Simulation summary

When Ge<sub>5</sub>Si<sub>7</sub> (R3) is calculated with MACE-MPA-0 (machine-learned potential), the incompressibility is 83 GPa.
We ran SevenNet-l3i5 (machine-learned potential) on ordered Cd<sub>2</sub>Sn<sub>0.5</sub>Si<sub>0.5</sub>O<sub>4</sub> (P2/m) and found that its incompressibility is 147 GPa.